DFT results

DFT-r2SCAN gives Sc₃Pt₂Si₃ [Cmcm, No. 63] a N(E_F) with SOC of 0.32 per eV per atom and a cohesive energy including spin-orbit coupling of 5.69 eV atom⁻¹. DFT-r2SCAN gives Mn₂IrAl [F4̄3m, No. 216] a N(E_F) with SOC of 0.59 per eV per atom and a cohesive energy including spin-orbit coupling of 4.64 eV atom⁻¹. DFT-r2SCAN predicts that Sc2HfRu2 [Cmmm] has a N(E_F) with SOC of 0.40 per eV per atom and a cohesive energy including spin-orbit coupling of 5.83 eV atom⁻¹. DFT-r2SCAN gives Hf4RhIr2 [R-3m] a N(E_F) with SOC of 0.62 per eV per atom and a cohesive energy including spin-orbit coupling of 6.91 eV atom⁻¹. DFT-r2SCAN gives Pt₂TiAl [Pmmm, No. 47] a N(E_F) with SOC of 0.39 per eV per atom and a cohesive energy including spin-orbit coupling of 5.65 eV atom⁻¹. DFT-r2SCAN predicts that Ni9CuSb2 [P4/mmm] has a N(E_F) with SOC of 0.40 per eV per atom. DFT-r2SCAN predicts that MgGa3Sn [Pmmn] has a N(E_F) with SOC of 0.39 per eV per atom. r²SCAN+U predicts that SrBiMn2O6 [Cm] has a N(E_F) with SOC of 0.11 per eV per atom. DFT-r2SCAN predicts that Pd₉PtZn₂ [P4/mmm, No. 123] has a N(E_F) with SOC of 1.16 per eV per atom. r²SCAN+rVV10 gives As16Te3 [R-3m] a N(E_F) with SOC of 0.10 per eV per atom. DFT-r2SCAN predicts that VNi₁₅Sn₄ [P4/mmm, No. 123] has a N(E_F) with SOC of 0.24 per eV per atom. DFT-r2SCAN predicts that Pt5Zn2Al [Pbam] has a N(E_F) with SOC of 0.36 per eV per atom and a cohesive energy including spin-orbit coupling of 4.67 eV atom⁻¹.